When Sr5Zn (C2/m) is calculated with r²SCAN, the formation energy per atom is -0.03 eV per atom.
When CsYCuBr6 (P1) is calculated with r2SCAN+U+rVV10, the formation energy per atom is -1.54 eV per atom.
We ran r²SCAN on tetragonal LaCuAgSn2 (I-4m2, tetragonal) and found that its formation energy per atom is -0.45 eV per atom.
We ran r2SCAN+rVV10 on C6H8CaO7 (C2/m) and found that its formation energy per atom is -0.99 eV per atom.